{"formula": "gas-phase reaction Y(SiH3)3 → Y(SiH3)2 + SiH3", "xc": "a collision-limit estimate on r2SCAN-D4//PBE0-D3(BJ)", "remark": "not checked against measurements", "upper-bound log10 k(p→∞) at 200 °C, with k in s⁻¹": -6.9, "upper-bound log10 k(p→∞) at 300 °C, with k in s⁻¹": -2.6, "upper-bound log10 k(p→∞) at 400 °C, with k in s⁻¹": 0.3}
{"formula": "gas-phase reaction Zn(OAc)2 → Zn(OAc) + OAc", "xc": "a collision-limit estimate on CCSD(T)//PBE0-D3(BJ)", "remark": "not checked against measurements; the program warned about an electronic state", "upper-bound log10 k(p→∞) at 200 °C, with k in s⁻¹": -30.4, "upper-bound log10 k(p→∞) at 300 °C, with k in s⁻¹": -21.6, "upper-bound log10 k(p→∞) at 400 °C, with k in s⁻¹": -15.4}
{"formula": "the gas-phase reaction In(NMe2)(OiPr)2 → In(OiPr)2 + NMe2", "xc": "a collision-limit estimate on ωB97M-V//PBE0-D3(BJ)", "remark": "not checked against measurements", "upper-bound log10 k(p→∞) at 300 °C, with k in s⁻¹": -1.1, "upper-bound log10 k(p→∞) at 400 °C, with k in s⁻¹": 2.0}
{"formula": "gas-phase reaction WOF4(AsH3) → WOF4 + AsH3", "xc": "a collision-limit estimate on CCSD(T)//PBE0-D3(BJ)", "remark": "not checked against measurements", "upper-bound log10 k(p→∞) at 200 °C, with k in s⁻¹": 12.9}
{"formula": "gas-phase reaction Pd(PF3)4 → Pd(PF3)3 + PF3", "xc": "a collision-limit estimate on PBE0-D3(BJ)", "remark": "not checked against measurements; at the collision or kT/h limit", "upper-bound log10 k(p→∞) at 400 °C, with k in s⁻¹": 13.1}
{"formula": "gas-phase reaction Zr(NH2)(OMe)3 → Zr(NH2)(OMe)2 + OMe", "xc": "a collision-limit estimate on PBE0-D3(BJ)", "remark": "not checked against measurements", "upper-bound log10 k(p→∞) at 200 °C, with k in s⁻¹": -30.7, "upper-bound log10 k(p→∞) at 300 °C, with k in s⁻¹": -22.1, "upper-bound log10 k(p→∞) at 400 °C, with k in s⁻¹": -16.0}
{"formula": "gas-phase reaction Mn(OAc)2 → Mn(OAc) + OAc", "xc": "a collision-limit estimate on CCSD(T)//PBE0-D3(BJ)", "remark": "not checked against measurements; the program warned about an electronic state", "upper-bound log10 k(p→∞) at 200 °C, with k in s⁻¹": -34.0, "upper-bound log10 k(p→∞) at 300 °C, with k in s⁻¹": -24.8, "upper-bound log10 k(p→∞) at 400 °C, with k in s⁻¹": -18.3}
{"formula": "the gas-phase reaction Ti(NEtMe)(OMe)3 → Ti(OMe)3 + NEtMe", "xc": "a collision-limit estimate on r2SCAN-D4//PBE0-D3(BJ)", "remark": "not checked against measurements", "upper-bound log10 k(p→∞) at 200 °C, with k in s⁻¹": -11.9, "upper-bound log10 k(p→∞) at 300 °C, with k in s⁻¹": -6.2, "upper-bound log10 k(p→∞) at 400 °C, with k in s⁻¹": -2.3}
{"formula": "the gas-phase reaction [InMe2(NEt2)]2 → 2 InMe2(NEt2)", "xc": "a collision-limit estimate on PBE0-D3(BJ)", "remark": "not checked against measurements", "upper-bound log10 k(p→∞) at 200 °C, with k in s⁻¹": -0.6}
{"formula": "gas-phase reaction Ni(OAc)2 → Ni(OAc) + OAc", "xc": "a collision-limit estimate on r2SCAN-D4//PBE0-D3(BJ)", "remark": "not checked against measurements; a ground state's spin is unsure", "upper-bound log10 k(p→∞) at 200 °C, with k in s⁻¹": -25.9, "upper-bound log10 k(p→∞) at 300 °C, with k in s⁻¹": -18.1, "upper-bound log10 k(p→∞) at 400 °C, with k in s⁻¹": -12.6}
{"formula": "gas-phase reaction [Zr(vinyl)4]2 → 2 Zr(vinyl)4", "xc": "a collision-limit estimate on ωB97M(2)//PBE0-D3(BJ)", "remark": "not checked against measurements", "upper-bound log10 k(p→∞) at 200 °C, with k in s⁻¹": 11.5, "upper-bound log10 k(p→∞) at 300 °C, with k in s⁻¹": 13.1}
{"formula": "gas-phase reaction Ta(SiH3)Cl4 → TaCl4 + SiH3", "xc": "a collision-limit estimate on ωB97M-V//PBE0-D3(BJ)", "remark": "not checked against measurements", "upper-bound log10 k(p→∞) at 200 °C, with k in s⁻¹": -1.7, "upper-bound log10 k(p→∞) at 300 °C, with k in s⁻¹": 1.7}
{"formula": "the gas-phase reaction CuCl → Cu + Cl", "xc": "a collision-limit estimate on CCSD(T)//PBE0-D3(BJ)", "remark": "not checked against measurements; the program warned about an electronic state", "upper-bound log10 k(p→∞) at 200 °C, with k in s⁻¹": -25.3, "upper-bound log10 k(p→∞) at 300 °C, with k in s⁻¹": -18.3, "upper-bound log10 k(p→∞) at 400 °C, with k in s⁻¹": -13.4}
{"formula": "gas-phase reaction Cu(C5Me5) → Cu + C5Me5", "xc": "a collision-limit estimate on ωB97M(2)//PBE0-D3(BJ)", "remark": "not checked against measurements", "upper-bound log10 k(p→∞) at 200 °C, with k in s⁻¹": -6.4, "upper-bound log10 k(p→∞) at 300 °C, with k in s⁻¹": -2.4, "upper-bound log10 k(p→∞) at 400 °C, with k in s⁻¹": 0.4}
{"formula": "gas-phase reaction Ir(C5Me5)(C2H4)2 → Ir(C2H4)2 + C5Me5", "xc": "a collision-limit estimate on ωB97M(2)//PBE0-D3(BJ)", "remark": "not checked against measurements; far from the other functionals", "upper-bound log10 k(p→∞) at 200 °C, with k in s⁻¹": -24.9, "upper-bound log10 k(p→∞) at 300 °C, with k in s⁻¹": -17.0, "upper-bound log10 k(p→∞) at 400 °C, with k in s⁻¹": -11.5}
{"formula": "gas-phase reaction CaMe2 → CaMe + Me", "xc": "a collision-limit estimate on r2SCAN-D4//PBE0-D3(BJ)", "remark": "not checked against measurements", "upper-bound log10 k(p→∞) at 200 °C, with k in s⁻¹": -5.3, "upper-bound log10 k(p→∞) at 300 °C, with k in s⁻¹": -1.6, "upper-bound log10 k(p→∞) at 400 °C, with k in s⁻¹": 1.0}